an individual Zr atom on the (100) surface of Ag was studied in transition-state theory on r2SCAN+rVV10 (remark: this method missed its lab check on barriers), where its adatom hop rate per path along the easy diffusion direction at 25 °C equals 140 s⁻¹, its adatom hop rate per path along the easy diffusion direction at 100 °C equals 17000 s⁻¹, its adatom hop rate per path along the easy diffusion direction at 250 °C equals 4e+06 s⁻¹ and its adatom hop rate per path along the easy diffusion direction at 400 °C equals 8.3e+07 s⁻¹.

Within ωB97M-V/SMD//B3LYP-D4, the aqueous cleavage of the Si-O bond of Si(OH)2F-OSiH3 (a cluster model of SiO2) by water (4 further explicit waters, in pure water, associative path) (remark: this method missed its lab check; the change with temperature is unreliable) is found to have a maximum Gibbs energy rise from the reactants or any minimum to a later transition state at 80 °C of 67.3 kJ mol⁻¹, a log10 k (Eyring, per bond, k in s⁻¹, 80 °C, pure water) of 2.9, a maximum Gibbs energy rise from the reactants or any minimum to a later transition state at 160 °C of 84.7 kJ mol⁻¹ and a log10 k (Eyring, per bond, k in s⁻¹, 160 °C, pure water) of 2.7.

Within PBEsol ΔSCF on r2SCAN+rVV10 geometries, a C atom (in C5H5Co; bonded to H, 2 C and Co; one of 5 alike) of the adsorbed product of the step O-H* + CoCp2 → O-Co(C5H5)* + CpH on hydroxylated monoclinic HfO₂(-111) surface (2.3 terminal OH/nm², 2.3 bridging OH/nm²) (coverage = 0.76/nm2) (remark: its lab check passed, but had no case like this; the product may have lower forms; less sure, as electrons probably drifted into a level that the hole pulls down; functionals disagree widely) is found to have a C 1s core-level binding energy (CLBE, from the surface's pre-adsorption vacuum level, aligned to one measured peak) of 292.46 eV.

the reaction Ru(dmpd)2* → Ru(dmpd)* + dmpd* on Ru(0001) precovered with 1.3 dmpd per nm² (1.59 nm² cell, dmpd: 2,4-dimethylpentadienyl) was studied in harmonic transition-state theory on r2SCAN+rVV10//rev-vdW-DF2 (remark: the same calculation in rev-vdW-DF2 missed its lab check on clean surfaces' barriers; the saddle is mainly another motion than the bond's breaking; may be too fast, as any rise to the separated fragments isn't counted), where its log10 of the rate constant of the forward reaction in s⁻¹ at 200 °C equals 2.0, its log10 of the rate constant of the forward reaction in s⁻¹ at 300 °C equals 3.9 and its log10 of the rate constant of the forward reaction in s⁻¹ at 400 °C equals 5.3.

Within r2SCAN, oxygen vacancy with 2 incorporated fluorine atoms near the interface of amorphous HfO₂ on amorphous Al₂O₃ (z = 0.1 Å into amorphous Al₂O₃, with z = 0 at interface 1) (remark: one site in one model; a metastable level in HSE06; includes a wider rearrangement of the stack; involves a charge at which the stack's own anions bond to each other; its depth differs with its charge; the same calculation in HSE06 missed its lab check) is found to have a (+2/+1) charge transition level above the VBM of amorphous HfO₂ of 0.57 eV.

Within rev-vdW-DF2, the reaction AlI3* → AlI2* + I* on Al-terminated γ-TiAl(110) precovered with 8.8 Cl per nm² (periodic surface cell of 1.37 square nanometres) (remark: this method missed its lab check on clean surfaces' barriers; the layer has a lower arrangement that the search missed; the surface itself rearranges; the layer rearranges into a higher form than its reference, and a lower one may exist; the search may have missed a lower arrangement of the layer; may include a further rebuilding of the surface; the layer is metastable; any barrier to entering the layer is left out) is found to have a TS energy vs. gas-phase reactant of -0.75 eV.

An O atom (bonded to 3 Ga at 1.80 to 2.07 Å) in amorphous ternary oxide containing gallium and zinc in a mole ratio of 5 to 1 (no defects, quench #5) was studied in r2SCAN (remark: such values missed their lab check; a learned potential made the glass), where its ¹⁷O QCC (C_Q) equals 4.82 MHz and its EFG tensor asymmetry equals 0.69.

Within harmonic transition-state theory on RPBE//rev-vdW-DF2, the reaction RuCp2* → Ru(cyclo[CCHCHCHCH])(Cp)* + H* on Al-terminated RuAl(100) precovered with 2.5 (Cp) per nm² (periodic surface cell of 1.61 square nanometres) (remark: the saddle has no imaginary mode on a rigid slab; the barrier may be too low, as DFT didn't follow the whole path; DFT didn't follow the whole path; may be too fast, as any rise to the separated fragments isn't counted; the reactant is unbound in this method, so this means little) is found to have a log10 of the rate constant of the forward reaction in s⁻¹ at 200 °C of -14.2, a log10 of the rate constant of the forward reaction in s⁻¹ at 300 °C of -9.7 and a log10 of the rate constant of the forward reaction in s⁻¹ at 400 °C of -6.6.

Within rev-vdW-DF2, SiBr₂Cl₂* dissociation to SiBr₂Cl* + Cl* over Si-terminated HfSi(210) (lattice constants b < c < a) (remark: the saddle is mainly another motion than the bond's breaking) is found to have a silicon-chlorine distance in the activated complex (bond being broken) of 2.09 Å, a TS imaginary mode frequency with a frozen slab (absolute value) of 66 cm⁻¹, a q_ads(TS), net Bader charge of -0.43 e and a ZPVE correction to the forward barrier height of -0.02 eV.

Within DD-PBE0 on HSE06 geometries, Na on Zn's site next to a vacancy of O in wurtzite ZnO (P63mc) (charge 0, spin 1/2, about Cs symmetry, nucleus: Na with 3 O at 2.16 to 2.18 Å, part of the defect, 3.27 Å from the atom with the most spin) (remark: this charge is never the stable one) is found to have a CQ(²³Na) of 5.36 MHz and a net spin within the atom's Voronoi cell of 0.093 electrons.

Interstitial vanadium atom at a pure-edge Lomer dislocation in Si (silicon) (No. 227) (Burgers vector 1/2⟨110⟩, line along ⟨110⟩, glide plane (001), core structure: 5/7 ring, one defect per 15.4 Å of line) was studied in HSE06 on r2SCAN geometries (remark: the same calculation in r2SCAN missed its lab check; may be much too strong, as the cell's other dislocations add to the shear; the clean core has a lower form, which was corrected for; the crystal between the cell's cores is strongly sheared), where its dislocation binding energy with the Fermi level at the middle of the band gap, positive if attractive, defect charge +1 in the bulk and 0 at the dislocation core equals 0.32 eV, its binding energy to the dislocation in charge state +2 (positive = attractive) equals 0.34 eV, its binding energy to the dislocation in charge state +1 (positive = attractive) equals 0.17 eV and its binding energy to the dislocation in charge state 0 (positive = attractive) equals 0.75 eV.

P substituting for Si adjacent to a missing Zr atom in zircon-type ZrSiO₄ (q = -3) was studied in r2SCAN (remark: such values missed their lab check, which had only other elements), where its average change in zirconium 3d binding energy from its perfect-crystal value for 2 atoms 4.3 Å from the defect center (initial-state approximation) equals -1.26 eV and its initial-state Zr 3d core-level shift ΔEB with respect to the perfect crystal for the atom at 4.5 Å from the defect centre equals -0.46 eV.

Within HSE06 ΔSCF on r2SCAN+rVV10 geometries, a surface Al atom (bonded to 3 O, and to C of the adsorbate; 0.3 Å above the adsorbate-free surface's top heavy atom) beside the adsorbed product of the step CCTBA → CO* + C11H10Co2O5* (CCTBA dissociates at its Co-C bond) on bare, unpassivated (0001) surface of the α polymorph of Al₂O₃ (coverage = 0.73/nm2) (remark: its lab check passed, but had no case like this; the product may have lower forms) is found to have a XPS chemical shift of Al 2p3/2 from the substrate component of 0.08 eV.

The recoil ejection of Si from the surface of rearranged form of bare β-Si3N4(0001) (kick 25° from the outward normal at a random open azimuth to the Si atom, which has 3 Si-N bonds to the surface and lies 0.66 Å below the highest atom, 1.50 nm² cell at 0 K) was studied in r2SCAN molecular dynamics (remark: not checked against measurements; from the kinematics of one elastic head-on hit from behind, so not a sputtering threshold), where its minimum He ion energy needed to transfer the threshold recoil energy equals 44.0 eV, its minimum Ne ion energy needed to transfer the threshold recoil energy equals 19.8 eV, its minimum Ar ion energy needed to transfer the threshold recoil energy equals 19.8 eV, its minimum Kr ion energy needed to transfer the threshold recoil energy equals 25.6 eV, its minimum Xe ion energy needed to transfer the threshold recoil energy equals 33.1 eV and its incident e⁻ energy at the onset of ejection by direct momentum transfer equals 205 keV.

Within ωB97M-V/SMD//B3LYP-D4 with no outer waters and a literature proton hydration energy, the formation of neutral [CeF₃(OH)(H₂O)₃] plus H₂O and H⁺ from the [CeF₃(H₂O)₅]⁺ cation in water (remark: this method missed its lab check; the method's mean absolute error on like measurements is 4.1 log units) is found to have a pK_a at 25 °C of 2.3 and a standard free energy of reaction (ΔG°_r, 25 °C) of 12.9 kJ mol⁻¹.

The reaction Ge2H6(g) → GeH3* + GeH3* (dissociative adsorption) at the two atoms of one dimer (bare Si and bare Si) on otherwise hydrogen-covered Si₀.₂₅Ge₀.₇₅(001)-(2×1) surface, epitaxially strained to the Si lattice parameter (−3.0%) (2.36 nm² simulation cell) was studied in HSE06-D3(BJ)//r2SCAN+rVV10 with a ωB97M-V cluster correction (remark: r2SCAN+rVV10 missed its lab check on barriers; a lower path may exist; one random arrangement of the alloy), where its activation energy from the adsorbed state equals 0.61 eV, its ΔETS with reactants at infinite separation as reference equals -0.06 eV, its reverse reaction barrier equals 2.71 eV and its overall activation energy, largest rise from any state to a later one equals 0.61 eV.